First-principles data

Compound  Symmetry  Case  Theory  Remark  Result  experimental value
Sr2Fe3O8  P-1  -  r2SCAN meta-GGA  -  crystal density 4.86 g/cm^3; signed distance to the hull of all other phases (positive above) 36 meV/atom; atomisation energy per atom 5.16 eV per atom  -
BaCaCl4  C2/c  -  PBEsol, at 300 K with vibrations  -  PBEsol volume at 300 K including vibrational effects 29.90 Å3/atom  -
TaWB  Cmcm  -  DFT (PBE)  -  bulk modulus K 294 GPa  -
CsNa2AuO2  #58  -  r2SCAN meta-GGA  -  mean atomic volume 19.9 Å3/atom  -
Li2TiWO6  #146  -  HSE06 hybrid DFT  -  calculated E_gap 4.47 eV  -
pyrochlore Lu2V2O7  -  -  r²SCAN+U+rVV10  -  magnetic moment per atom 0.18 μ_B/atom  saturation moment per atom = 0.169 μB (pyrochlore, 4.2 K)
TiVF6  R-3  transition: Curie  r²SCAN linear response, Monte Carlo  -  Curie point from linear-response theory 225 K  -
Gd2LuPd2  #148  -  r2SCAN meta-GGA  -  max. atomic moment 7.18 Bohr magnetons; volume magnetization μ_0M 0.00 T; absolute value of the spin polarization at E_F 0.0 %; energy gain of the FM state over the most stable alternative spin configuration -15 meV per magnetic atom  -
Cu2ZnO3  F222  -  r²SCAN+rVV10  -  mean atomic volume 11.0 Å3/atom  -
NaTl2LaF6  C2/c  -  r²SCAN+rVV10  -  mean atomic volume 17.7 Å3/atom  -
MgZrF6  P42/m  -  r²SCAN+rVV10  -  mean atomic volume 10.9 Å3/atom  -
Ba3Er2O6  #12  -  HSE06 hybrid DFT  4f moments left out  magnetic moment per atom 0.00 μ_B/atom  -
NpRh2Sn  Fm-3m  -  r2SCAN meta-GGA  -  ΔH_f -0.64 eV per atom  -
Cs2TaBr4F2  #12  -  r²SCAN+rVV10  -  bulk modulus K 12 GPa  -
Ni2ScRuO6  #146  -  r²SCAN+U  -  mean atomic volume 10.5 Å3/atom  -
PtSiSb  #61  -  r2SCAN meta-GGA  -  ΔH_f -0.52 eV per atom  -
BaThAt6  #148  -  r2SCAN meta-GGA  -  mean atomic volume 53.8 Å3/atom  -
KBF4  #216  -  HSE06 hybrid DFT  -  calculated lowest direct bandgap 9.16 eV; crystal density 2.14 g/cm^3; signed distance to the hull of all other phases (positive above) 48 meV/atom  KBF4 (Pnma): density = 2.5 g/cm³ (printed as relative density)
Pb2CrOsO6  #148  -  r2SCAN meta-GGA  -  ΔH_f -1.49 eV per atom  -
YCu3Al4O12  #2  -  r2SCAN meta-GGA  -  ΔH_f -2.32 eV per atom  -
LaLuO3  #12  -  HSE06 hybrid DFT  -  magnetic moment per atom 0.00 μ_B/atom  -
GdWC2  #62  -  r2SCAN meta-GGA  -  ΔH_f -0.32 eV per atom  -
GeC4F3  P2  no spin  r²SCAN+rVV10  -  crystal density 3.09 g/cm^3; atomisation energy per atom 5.87 eV per atom; density of states at the Fermi energy 0.00 per eV per atom  -
RbAgZrTe3  P21/m  -  r²SCAN+rVV10  -  bulk modulus K 27 GPa  -